Computed values

Within r2SCAN+D3(BJ)-ATM, a substitutional Au impurity at the Pd site (site 2 of 2) in Ti3Pd4Ag [Pmma] (1 in 16) is found to have a density of states within about 0.4 eV of the Fermi level of 0.704 states/eV per atom, a spin polarisation near the Fermi level of 18.22 %, a net spin moment of the cell of 7.506 μB and a largest spin moment on one atom of 0.780 μB. Within PBEsol, Pt substituting for Au (next to 9 Au and 3 Zn) in Au3Zn [R-3m] (16.7% Pt) is found to have a density of states within about 0.4 eV of the Fermi level of 0.334 states/eV per atom.